Simulation summary

At the HSE06 ΔSCF on r2SCAN+rVV10 geometries level, a surface Hf atom (bonded to 5 O, and to Cl of the adsorbate; 0.9 Å below the adsorbate-free surface's top heavy atom; one of 2 alike) beside intact adsorbed AlCl3 on clean m-HfO2(001) (adsorption density 0.95 nm⁻²) (remark: its lab check passed, but had no case like this; the surface is metastable, as it has a lower form; at best metastable, as a reacted form is lower; less sure for a transition metal in a compound) shows a Hf 4f7/2 binding energy shift relative to the substrate peak of 0.18 eV.